Simulation summary

According to r2SCAN+rVV10, a parallel bilayer of WSe2 midway between AbA BcB and AbA CaC stacking (sites lettered from the bottom, anions in capitals, in an applied vertical field D/ε0, positive upward, atoms held fixed) (remark: not checked against measurements) has an energy relative to AbA BcB stacking at 2 V/nm of 13.84 meV per unit cell.